crystal	space group	system	theory	remark	result
CsCl-type VRu (1 1 0)	-	t_film = 16.8 Å	hybrid DFT (HSE06)	-	DOS within ~0.2 eV of EF 0.981 states/eV per atom
UCuSb2 (1 0 0)	P4/nmm	t_film = 8.6 Å	optB86b-vdW+SOC	-	DOS within ~0.2 eV of EF 1.746 states/eV per atom; max. atomic spin moment ms 1.832 μB; maximum absolute site-resolved orbital moment m_orb 2.814 μB
Ni6SiS2 (1 0 0)	I4mm	t_film = 6.9 Å	DFT-PBEsol	-	DOS within ~0.2 eV of EF 0.757 states/eV per atom
WMn2Si	Fm-3m	-	r²SCAN+SOC	doubtful	DOS within ~0.2 eV of EF 0.343 states/eV per atom